Computed values

| formula | space group | method | average DOS within approximately ±0.2 eV of the Fermi level [states/eV per atom] | spin polarization near the Fermi level [%] | maximum site-projected spin moment [μ_B] |
|---|---|---|---|---|---|
| YMoSi | P4/nmm | DFT (r2SCAN) | 0.560 | -39.05 | 0.181 |